Calculated properties

Compound  System  Functional  Remark  Core-level Co 2p3/2 binding-energy shift (relative to the substrate's own line) [eV]
Si-terminated bare CoSi2(111) surface (outermost trilayer Si-Co-Si)  surface Co atom (bonded to 6 Si, and to O and Mo of the adsorbate; 0.5 Å below the adsorbate-free surface's top heavy atom; one of 2 alike) beside intact adsorbed MoO2Cl2, at a coverage of 0.91/nm²  PBEsol ΔSCF on r2SCAN+rVV10 geometries  its lab check passed, but had no case like this; partly dissociated, with a bond stretched by over 18%  -0.06
pristine cobalt (0001) substrate  surface Co atom (bonded to H and 9 Co, and to S of the adsorbate; 0.1 Å above the adsorbate-free surface's top heavy atom) beside reacted PhSH (split into C6H5S (on Co) and H (on Co)), at a coverage of 1.19/nm²  PBEsol ΔSCF on r2SCAN+rVV10 geometries  its lab check passed, but had no case like this; other products may be lower; about the mean of a spin-split line  -0.12